DFT results

| Crystal | System | Functional | Remark | Result |
|---|---|---|---|---|
| bare (110) face of tungsten | H2 adsorbed on a full inhibitor layer of butyl(dimethylamino)dimethylsilane (bound by SiMe2(nBu)(NMe2) → SiC8H20N* + ½ H2; 2.0 per nm²), 1.48 nm² periodic slab, gas held at 10 Pa | transition-state theory on optB88-vdW//r2SCAN+rVV10 | r2SCAN+rVV10 missed its lab check on layers' densities and losses | log10 θeq of the intact molecule at 250 °C, neglecting reactions -5.6 |
| a-SiO2 slab with 4.1 surface OH per nm² | bis(ethylcyclopentadienyl)ruthenium adsorbed on a full inhibitor layer of benzoic acid (bound by PhCOOH + OH* → C7H5O2* + H2O; 3.4 per nm²), less one molecule per cell,, 1.45 nm² periodic slab, gas held at 10 Pa | transition-state theory on ωB97M-V//r2SCAN+rVV10 | not checked against measurements; one patch of a glass that a learned potential made; the slab has a lower form; with estimated vibrations | log10 θeq of the intact molecule at 250 °C, neglecting reactions -1.7 |
| bare TiN(100) surface | TiBr4 adsorbed on a full inhibitor layer of butanethiol (bound by BuSH → C4H9S* + ½ H2; 5.6 per nm²), 1.78 nm² periodic slab, gas held at 10 Pa | transition-state theory on optB88-vdW//r2SCAN+rVV10 | not checked against measurements; the reference layer relaxed to a lower form; with estimated vibrations | log10 θeq of the intact molecule at 400 °C, neglecting reactions -10.0 |
| a-HfO2 slab with 6.7 surface OH per nm² | (cyclopentadienyl)indium adsorbed, 1.19 nm² periodic slab, gas held at 10 Pa | transition-state theory on rev-vdW-DF2//r2SCAN+rVV10 | not checked against measurements; one patch of a glass that a learned potential made | log10 θeq of the intact molecule at 250 °C, neglecting reactions -5.8 |
| bare (10-10) face of ruthenium | MoOCl4 adsorbed, 0.92 nm² periodic slab, gas held at 10 Pa | transition-state theory on rev-vdW-DF2//r2SCAN+rVV10 | this method missed its lab check on desorption; a bond of the adsorbed molecule is much longer than in the gas; its electronic state is in doubt; r2SCAN+rVV10's magnetism here may be an artefact | log10 θeq of the intact molecule at 250 °C, neglecting reactions 0.0 |
| bare (111) face of copper | tricarbonyl(trimethylenemethane)ruthenium adsorbed on a full inhibitor layer of HCOOH (bound by HCOOH → CHO2* + ½ H2; 6.7 per nm²), 1.48 nm² periodic slab, gas held at 10 Pa | transition-state theory on rev-vdW-DF2//r2SCAN+rVV10 | not checked against measurements; with estimated vibrations | log10 θeq of the intact molecule at 250 °C, neglecting reactions -10.3 |